K2Ag2SnSe4 in P2/c, no. 13 by r2SCAN+rVV10 => rate of change of the band gap with pressure 4.7 meV/GPa, calculated volume deformation potential of the band gap a_V -0.13 eV, calculated V(∂E_g^dir/∂V) 0.18 eV, K 28.1 GPa
Rb3GaO3 in C2/m, no. 12 by DFT-r2SCAN => rate of change of the band gap with pressure 112 meV/GPa, calculated volume deformation potential of the band gap a_V -4.32 eV, calculated V(∂E_g^dir/∂V) -4.32 eV, K 38.7 GPa